Task: estimate the DD-PBE0 on HSE06 geometries result for a substitutional lithium impurity at the magnesium site neighboring an oxygen vacancy defect (LiMg–VO) in magnesium oxide (charge 0, spin 1/2, about C4v symmetry, nucleus: O with 6 Mg at 2.09 to 2.13 Å, 2.09 Å from the atom with the most spin, mean of 4 alike).
Answer: isotropic ¹⁷O hyperfine coupling a -18.4 MHz, axial ¹⁷O hyperfine coupling b (A∥ = a + 2b) -3.35 MHz, quadrupole coupling eQVzz/h of ¹⁷O -0.51 MHz and net spin on the atom (in its Voronoi cell) 0.022 electrons

Q: What does LAK on r²SCAN geometries give for an In atom (neighbours O at 1.98, 2.03, 2.09 and 2.12 Å; nearest metal In at 3.22 Å; 5.45 Å from the defect) at an O vacancy (charge +1; the missing O was bonded to 2 In and 1 Zn; nearest metals In at 2.1 Å, Zn at 2.4 Å, Zn at 2.8 Å, Zn at 3.7 Å and Ga at 4.0 Å) in low-density non-crystalline InGaZnO4 (mass density 4.75 g/cm³) (remark: not checked against measurements; a learned potential made the glass; the isotropic part lacks core polarization; this form is never the stable one in HSE06)?
A: The isotropic ¹¹⁵In hyperfine coupling is 12.9 MHz, the principal ¹¹⁵In hyperfine value (smallest in size) is 10.4 MHz, the principal ¹¹⁵In hyperfine value (middle in size) is 11.4 MHz and the principal ¹¹⁵In hyperfine value (largest in size) is 16.9 MHz.

Q: What does rev-vdW-DF2 give for the transition state for diffusion of H into the Si-terminated hexagonal MoSi2(10-11) surface (the most weakly bound atom of an adsorbed layer of 9.8 H atoms/nm² (7 per cell), with the others left on the surface, between its most stable site on the surface and that up to 2.15 Å deep)?
A: The vibrational frequency of H in the fixed host (lower of two modes across the path) is 1050 cm⁻¹ and the vibrational frequency of H in the fixed host (higher of two modes across the path) is 1547 cm⁻¹.

Q: What does HSE06 on r²SCAN geometries give for an O atom (bonded to 1 In, 1 Ga and 2 Zn at 1.97 to 2.14 Å) in amorphous In-Ga-Zn oxide (In:Ga:Zn = 3:1:1) (defect-free, quenched sample 7) (remark: such values missed their lab check; a learned potential made the glass)?
A: The quadrupole coupling C_Q of ¹⁷O is -1.82 MHz.

Q: What does hybrid DFT (HSE06) give for interstitial O near the interface of Al2O3 on Ge(001) (1.5 Å into the Ge from interface 2, the lower (001) face of Ge against Al2O3, bonded to 2 Ge at charge 0, bonded to 1 Al + 2 Ge at charge -2) (remark: one site in one model; a metastable level; not converged with the cell's size; this method missed its lab check)?
A: The vertical level above valence band of Ge (charge -2 to -1) is 0.17 eV, the relaxation energy after the vertical transition (charge -2 to -1) is 0.39 eV and the mass-weighted displacement ΔQ between the charge states (-1/-2) is 3.6 amu^½ Å.

Q: What does binary-encounter-Bethe (BEB) theory on G0W0 levels//ωB97X-D3(BJ) give for gaseous PCl2(SH) (name: dichloro(sulfanyl)phosphine) (remark: not checked against measurements)?
A: The electron-impact ionization rate coefficient (Maxwellian electrons, kT = 2 eV) is 3.8e-16 m³/s, the electron-impact ionization rate coefficient (Maxwellian electrons, kT = 3 eV) is 3.2e-15 m³/s, the electron-impact ionization rate coefficient (Maxwellian electrons, kT = 5 eV) is 2.1e-14 m³/s and the electron-impact ionization rate coefficient (Maxwellian electrons, kT = 10 eV) is 1.1e-13 m³/s.

Q: What does optB88-vdW on rev-vdW-DF2 geometries give for an ordered monolayer of the sulfonic acid C8H18O3S (R-SO3H → RSO3* + ½ H2, R = octyl) on unmodified aluminum (111) (3.63 molecules per nm², 1 per cell) (remark: not checked against measurements; noisy by about 0.05 eV)?
A: The work function of the uncoated surface is 4.23 eV.

Task: estimate the rev-vdW-DF2 result for the dissociation of COH* into CO* and H* on the Si-terminated HfSi(210) surface (lattice parameters b < c < a) (remark: not checked against measurements).
Answer: reaction energy (each species adsorbed separately) -0.74 eV

Q: What does LAK on r²SCAN geometries give for an O atom (bonded to 2 In and 2 Zn; 3.62 Å from the defect) at an O vacancy (charge +2; the missing O was bonded to 3 In; nearest metals In at 2.5 Å, In at 2.6 Å, In at 3.0 Å, Zn at 3.2 Å and Zn at 3.4 Å) in a-In–Ga–Zn–O with cation ratio In:Ga:Zn = 3:1:2 (remark: such values missed their lab check; a learned potential made the glass)?
A: The quadrupole coupling C_Q of ¹⁷O is -2.21 MHz.

Q: What does r²SCAN+rVV10 with PBEsol's Born charges and ε∞ give for Sc-doped rock-salt MgO (2 Sc replacing Mg, 1 Mg vacancy, 16 formula units) (lowest arrangement found, stress-free, space group Fmm2, pseudocubic axes a ≤ b ≤ c, single domain at 0 K and fixed strain) (remark: not checked against measurements; r2SCAN+rVV10 misses the rise in permittivity seen in real (Be,Mg)O films)?
A: The permittivity between fields of ±1 MV/cm (along c) is 11.7, the polarization induced by 1 MV/cm (along c) is 0.95 μC/cm² and the energy density stored at 1 MV/cm (along c) is 0.47 J/cm³.

Q: What does DD-r²SCAN give for a substitutional iron impurity at the gallium site neighboring a substitutional phosphorus impurity at the nitrogen site (FeGa–PN) in gallium nitride (in its lowest form at each charge) (remark: not checked against measurements)?
A: The relaxation volume (charge +1, Fermi level at the valence band top) is 13.2 Å³, the relaxation volume (charge +1, Fermi level at the conduction band bottom) is 19.3 Å³, the slope of the formation energy with tensile biaxial strain in the (001) plane (charge +1, Fermi level at the valence band top) is -392 meV/% and the slope of the formation energy with tensile strain under uniaxial stress along [100] (charge +1, Fermi level at the valence band top) is -132 meV/%.

Task: estimate the rev-vdW-DF2 result for Sn substituting for one Ni atom 5.2 Å beneath the (100) surface of ferromagnetic Ni (remark: this method missed its lab check on pure metals).
Answer: substitution energy (Sn taken from solid α-Sn, Ni returned to ferromagnetic solid Ni) -0.13 eV